DFT results

## RuRh2Co2Al5 (space group Cm), (010) surface, 4.1 Å film
r2SCAN results
net moment: 0.31 μB per atom

## (101̄0) ScZrIn surface (space group P6₃/mmc, hexagonal), slab thickness = 17.3 Å
HSEsol+SOC results
remark: doubtful: the cells may differ in a second way, such as a distortion that only some of them made, so their differences needn't come from the stated change
density of states within about 0.2 eV of the Fermi level: 0.722 states/eV per atom

## (110) La₂NSeF surface (space group C2/m, monoclinic), slab thickness = 15.1 Å
LDA results
electron affinity: 2.55 eV

## ordered Sn₀.₇₅Si₀.₂₅O₂ (space group Immm, orthorhombic)
PBEsol results
hole mass (harmonic mean over directions): 1.377 m_e
shear modulus (Hill average): 90.58 GPa
Young's modulus (Hill average): 236.8 GPa
highest zone-centre vibration of the computed cell: 797.2 cm⁻¹
energy of mixing from SiO2 and SnO2 in the P42/mnm structure: 85.96 meV/atom
Poisson's ratio (Hill average): 0.307

## MgBi₂O₆ (space group P4₂/mnm, tetragonal), F dopant on an O site (F_O) (site 1 of 2), 1 of 24 replaced
HSE06 results
remark: doubtful: it includes the strain energy of another functional's geometry
substitution energy: -1.79 eV

## Pb4CdSe2STe2 (space group Cm)
PBEsol results
remark: doubtful
mean electron mass: 0.18 electron masses

## Ti₃VC₂N₂ (space group P4/mmm, tetragonal), W dopant on a vanadium site (W_V), 1 of 4 replaced
optB88-vdW results
density of states within about 0.4 eV of the Fermi level: 0.437 states/eV per atom

## (100) LuFe₄Ge₂ surface (space group P4₂/mnm, tetragonal), slab thickness = 3.5 Å
PBEsol results
net moment: 0.97 μB per atom

## Ba₂CaPt₇Al₂ (space group C2/m, monoclinic), Ga dopant on an Al site (Ga_Al), 1 of 6 replaced
PET-MAD-S 1.6 (machine-learned potential) results
substitution energy: 0.68 eV

## RbK₄CuSb₂ (space group R3̄m, rhombohedral), neutral O interstitial (Oᵢ), periodic cell with 32 atoms
LDA results
computed widest gap near the Fermi level: 0.722 eV
computed gap between filled and empty levels: 0.722 eV

## K₂MnCl₄Br₂ (space group I4/mmm, tetragonal), Re dopant on a Mn site (Re_Mn), 1 of 4 replaced
HSE06 results
computed gap between filled and empty levels: 1.063 eV
net spin moment of the cell: 12 μB
largest spin moment on one atom: 3.326 μB

## La₂Pd₄Pt₂Ga (space group C2/m, monoclinic)
PBEsol results
density of states within about 0.4 eV of the Fermi level: 0.360 states/eV per atom
energy of mixing from La2Pt6Ga and La2Pd6Ga in the C2/m structure: -12.89 meV/atom

## PdSnSe4 (space group C2/m), neutral Se vacancy (next to 1 Pd and 2 Sn), 36-atom cell
HSEsol results
computed widest gap near the Fermi level: 0.448 eV
computed gap between filled and empty levels: 0.448 eV

## PdTl₂F₅ (space group P4/mmm, tetragonal), neutral F monovacancy (V_F) (1-fold site), periodic cell with 32 atoms
PBEsol results
density of states within about 0.4 eV of the Fermi level: 0.185 states/eV per atom

## Rb2PdH4 (space group I4/mmm)
HSE06 results
elastic constant C44: 5.79 GPa
Poisson's ratio (Hill average): 0.292
longitudinal speed of sound in a polycrystal: 2.692 km/s
transverse speed of sound in a polycrystal: 1.460 km/s
elastic Debye temperature: 173.8 K

## MgIn₁₂Sn₃ (space group P4/mmm, tetragonal), neutral In monovacancy (V_In) (site 2 of 5), 32-atom host supercell, chemical potentials taken from the elemental phases
r2SCAN results
defect formation energy: 0.42 eV

## zinc tungsten oxide (ZnWO₄) (space group P2/c, monoclinic), As dopant on a W site (As_W), 1 of 4 replaced
AM05 results
remark: doubtful: it includes the strain energy of another functional's geometry
substitution energy: 6.64 eV

## Y₂H₂ClI₃ (space group P3m1, trigonal), Br dopant on a Cl site (Br_Cl), 1 of 4 replaced
rVV10 results
computed widest gap near the Fermi level: 2.921 eV
computed gap between filled and empty levels: 2.921 eV

## Ba2Ta2O7 (space group C2/m), neutral O vacancy (site 1 of 3), 33-atom cell
r2SCAN results
computed widest gap near the Fermi level: 3.246 eV
computed gap between filled and empty levels: 3.246 eV

## NbSe₂IBr (space group P1̄, triclinic), nanosheet, thickness of 4 layers
MACE-MPA-0+D3(BJ) (machine-learned potential) results
cleavage energy: 0.44 J/m²

## zinc telluride (ZnTe), Pt dopant on a Zn site (Pt_Zn), 1 of 16 replaced
MACE-MPA-0 (machine-learned potential) results
substitution energy: 1.15 eV

## HfZrVTeSe5 (space group P1)
HISS results
computed band gap: 0.00 eV

## Au₄Al₃ (space group I4/mmm, tetragonal)
SCAN+rVV10 results
remark: doubtful: it includes the strain energy of another functional's geometry
energy of formation: -0.56 eV per atom

## CaZn₂ (space group P6₃/mmc, hexagonal), neutral Zn monovacancy (V_Zn) (6-fold site), periodic cell with 36 atoms
PBEsol results
density of states within about 0.4 eV of the Fermi level: 0.486 states/eV per atom